harmonic transition-state theory on rev-vdW-DF2 predicts that the reaction Ir(C2H4)(Cp)* → Ir(Cp)* + C2H4* on Ir(100) (remark: this method missed its lab check on barriers; an adsorbate's ring lies on the surface, and has nearly left its metal; close to its periodic image, so may depend on the cell's size) has a log10 of the rate constant of the forward reaction in s⁻¹ at 200 °C of 2.6, a log10 of the rate constant of the forward reaction in s⁻¹ at 300 °C of 4.3 and a log10 of the rate constant of the forward reaction in s⁻¹ at 400 °C of 5.5. r2SCAN meta-GGA gives migration of the arsenic interstitial in tetragonal ZrSiO4 (I41/amd, no. 141) (path: the lowest for long-range travel along one line, charge +3) (remark: not checked against measurements) a barrier height for migration of 1.32 eV. HSE06 on r2SCAN geometries predicts that an O atom (bonded to 2 Ga and 2 Zn; 3.43 Å from the defect) at interstitial H (charge -1; as a hydroxyl; nearest metals Zn at 2.4 Å, Ga at 2.4 Å, In at 2.7 Å, Zn at 2.8 Å and Zn at 2.8 Å) in amorphous In-Ga-Zn oxide (In:Ga:Zn = 1:3:2) (remark: such values missed their lab check; a learned potential made the glass; metals trap two of the electrons, and in HSE06 such forms are almost never as stable as charge +1; the sign means little, as η is near 1) has a nuclear quadrupole coupling constant C_Q of ¹⁷O of 1.88 MHz. PBEsol on HSE06 geometries gives the calcium–lithium complex (Ca_Al–Li_Al) in wurtzite AlN (charge 0, spin 1/2, about C1 symmetry, nucleus: Al with 4 N at 1.84 to 1.96 Å, 2.79 Å from the atom with the most spin) an e²qQ/h of ²⁷Al of 11.0 MHz and a net spin within the atom's Voronoi cell of 0.006 electrons. HISS gives the silicon–vacancy complex (Si_C–Vac_C) in 4H-SiC (on the hexagonal site of C and the quasi-cubic site of C, net spin 0 μB at charge 0 and 1 μB at charge -1) (remark: such values missed their lab check) a Franck–Condon relaxation energy in charge state 0 after a vertical transition from charge state -1 of 0.58 eV, a S (q = 0, from the q = -1 geometry) of 13, an effective vibrational energy ħΩ of the charge 0 state along the 0/-1 configuration coordinate of 40 meV, a Franck–Condon relaxation energy in charge state -1 after a vertical transition from charge state 0 of 0.55 eV, a S (q = -1, from the q = 0 geometry) of 13 and an effective vibrational energy ħΩ of the charge -1 state along the 0/-1 configuration coordinate of 39 meV. BEEF-vdW on rescaled rev-vdW-DF2 geometries predicts that Ir substituting for one Al atom at a depth of 5.8 Å in Al-terminated RuAl(100) (remark: the same calculation in rev-vdW-DF2 missed its lab check on pure metals) has an Ir-for-Al substitution energy vs. solid iridium and aluminum of 2.20 eV. r2SCAN on HSE06 geometries predicts that the nitrogen–scandium complex (N_O–Sc_Hf) in ordered Hf0.5Zr0.5O2 (Pc, no. 7) (polar orthorhombic phase, Hf and Zr in alternate (001) planes, charge +3, spin 1/2, on the O site with 2 Hf and 1 Zr at a mean 2.11 Å, about C1 symmetry, nucleus: O with 1 N at 1.34 Å, 1 Sc at 2.14 Å, 1 Zr at 2.37 Å and 1 Hf at 2.85 Å, 1.34 Å from the atom with the most spin) has a ¹⁷O CQ of -12.0 MHz and a net spin within the atom's Voronoi cell of 0.190 electrons. r2SCAN with half a core hole gives an O atom (neighbours Ga at 1.77 Å (which has 3 O), Zn at 1.98 Å (4 O), In at 2.10 Å (5 O); 3.03 Å from the defect) at an O vacancy (charge 0; the missing O was bonded to 1 In and 2 Ga; nearest metals Ga at 1.6 Å, In at 1.9 Å, Ga at 2.4 Å, Zn at 2.8 Å and In at 3.6 Å) in amorphous In-Ga-Zn oxide (In:Ga:Zn = 1:2:1) (1 eV broadening, energy scale calibrated to ZnO's measured peak) (remark: not checked against measurements; a learned potential made the glass) an absolute height of the 1st of 3 peaks in the oxygen K-edge absorption spectrum of 0.83 Mb, a cross section at the 2nd of 3 maxima in the O K-edge NEXAFS of 1.11 Mb and an O K-edge NEXAFS cross section at the 3rd of 3 maxima of 0.44 Mb. DD-r2SCAN predicts that scandium at the tin position (Sc_Sn) in tetragonal rutile SnO2 (net spin 1 μB at charge 0 and 0 μB at charge -1) (remark: such values missed their lab check) has a vertical photoluminescence energy for electron capture at charge 0 of 1.37 eV and a vertical valence-band-to-defect transition energy, initial charge 0 of 2.62 eV. transition-state theory with Eckart tunneling on ωB97M-V//ωB97X-D3(BJ) gives the bimolecular oxidative-addition reaction between Rh(CH2CHCH2)(CO)2(g) and HBr(g) producing RhH(CH2CHCH2)Br(CO)2(g) (remark: this method missed its lab check on rates; may be far slower at low pressure) a decadic logarithm of the fraction of reactive collisions in the infinite-pressure limit at 100 °C of -10.5, a decadic logarithm of the fraction of reactive collisions in the infinite-pressure limit at 200 °C of -9.2, a decadic logarithm of the fraction of reactive collisions in the infinite-pressure limit at 300 °C of -8.3 and a decadic logarithm of the fraction of reactive collisions in the infinite-pressure limit at 400 °C of -7.7. PW6B95-D3(BJ)//ωB97X-D3(BJ) predicts that the reactant complex of the gas-phase abstraction Nb((CH3)3CN)(N(CH3)2)3 + OH → Nb((CH3)3CN)(CH3NCH2)(N(CH3)2)2 + H2O (doublet) (remark: not checked against measurements) has an enthalpy relative to the separated reactants at 298 K of -204.9 kJ/mol. HSE06 hybrid DFT predicts that the lanthanum–titanium complex (La_Zr–Ti_Zr) in monoclinic ZrO2 (P21/c, no. 14) (in its lowest form at each charge) (remark: not checked against measurements) has a (−1/−2) thermodynamic transition level above the valence band edge of 4.14 eV, a pressure derivative of the (-1/-2) level position above the valence-band maximum of 13 meV/GPa and a pressure coefficient of EC − ε(-1/-2) of -16 meV/GPa. LAK on r2SCAN geometries predicts that an O atom (bonded to 2 In and 2 Zn; 2.86 Å from the defect) at an O vacancy with one H 3.2 Å away (charge -1; as H on metal; the missing O was bonded to 1 In, 1 Ga and 1 Zn; the metals nearest to the vacant site are In at 1.7 Å, In at 2.0 Å, In at 2.3 Å, Zn at 2.3 Å and Zn at 3.7 Å) in amorphous In-Ga-Zn-O (In:Ga:Zn = 5:1:6) (remark: such values missed their lab check; a learned potential made the glass; the structure isn't a minimum in HSE06; metals trap two of the electrons, and in HSE06 such forms are almost never as stable as charge +1) has a nuclear quadrupole coupling constant C_Q of ¹⁷O of 4.23 MHz. DFT (PBEsol) gives wurtzite AlN with Mg on 25% of the cation sites and Hf on 25% of the cation sites, with the dopants filling whole columns along c (stress-free, Al24Mg12Hf12N48 cell) (remark: not checked against measurements) an a-axis lattice constant of 3.333 Å and a c-axis lattice parameter of 4.934 Å. r2SCAN-D4/SMD//B3LYP-D4 gives the aqueous cleavage of the Si-H bond of Si(SiH3)3-H (a cluster model of silicon) by HF2⁻ (6 further explicit waters, etchant at 1 mol/L, an alternative to the lowest path found, direct path with no adduct) (remark: this method missed its lab check) an activation free energy at 25 °C (largest rise from the reactants or any earlier minimum) of 96.6 kJ/mol. r2SCAN meta-GGA predicts that boron at the beryllium position (B_Be) in wurtzite BeO (charge -3) has a Bader charge of one Be atom 2.4 Å from the defect center of 1.72 e, a Bader charge of one O atom 2.4 Å from the defect center of -1.68 e, a Be Bader charge averaged over 2 atoms located 2.5 Å from the center of the defect of 1.70 e, a Bader charge of one Be atom 2.6 Å from the defect center of 1.71 e, a Bader charge of one O atom 2.7 Å from the defect center of -1.74 e and a Bader charge of one O atom 2.8 Å from the defect center of -1.73 e.